First-principles data

With DFT-HSE06, we obtain for Ag6CdIn in P4/mmm, No. 123 a volume of 18.5 A^3/atom.

Calculations on Ir3CuAl3 in R3m, No. 160 with SevenNet-0 (machine-learned potential) yield an elastic stiffness coefficient c44 of 44.50 GPa, a ν_VRH of 0.393, a longitudinal sound speed in the polycrystalline material of 4.693 km s⁻¹, a polycrystalline transverse sound velocity of 1.974 km s⁻¹ and a θD from the mean sound velocity of 272.2 K.

With DFT-PBEsol, we obtain for FePd4Zn in P4/mmm, No. 123 (remark: not the ground state) a volume of 13.9 A^3/atom.

With WC, we obtain for Sr2RhCdN in P4/mmm, No. 123 an average DOS within approximately ±0.2 eV of the Fermi level of 0.415 states/eV per atom.

In the lab, unstrained MnPd (CuAuI type, P4/mmm) shows an ordered moment of 4.4 μB (for Mn, 298 K, neutron diffraction). Calculations on MnPd in P4/mmm, No. 123 (+2% biaxial strain parallel to (001)) with DFT-r2SCAN (remark: not the ground state; doubtful: it relaxed to a cell whose proportions differ from the given one's by over 8%) yield an average DOS within approximately ±0.2 eV of the Fermi level of 0.485 states/eV per atom, a ⟨vF⟩ of 6.381 10⁵ m/s, a spin polarization near the Fermi level of -38.98 %, a highest spin moment of any atom of 4.150 μ_B, an E(ε) − E(0) of 3.677 meV/atom and a mean biaxial stress (tension positive) of 0.299 GPa.

With r2SCAN+D3(BJ), we obtain for C16H16N2Se4 in P-1, No. 2 a formation energy of 0.03 eV/atom.

With PET-OMat-S+D3(BJ) (machine-learned potential), we obtain for As2SeSBr2 in Pm, No. 6 (remark: without LO-TO splitting) a highest-frequency Γ mode without LO–TO splitting of 313 1/cm.

Calculations on Li8Ge in I4/mmm, No. 139 with HSE12s yield an average DOS within approximately ±0.2 eV of the Fermi level of 0.271 states/eV per atom.